First-principles data

Compound  Symmetry  Method  Electronic permittivity by r2SCAN
TaO(AsO4)  Pnma  r2SCAN  3.54
cesium chromate  #62  r2SCAN  2.81
arsenic pentasulfide  #43  r2SCAN  4.73
Ag2CdSiS4  #121  r2SCAN  5.90
CaHg2Se2S  Cmc21  r2SCAN  8.33
HgBeTe2  #122  r2SCAN  9.49
LiYTe2  #166  r2SCAN  7.33
Cd2GeI6  #166  r2SCAN  5.60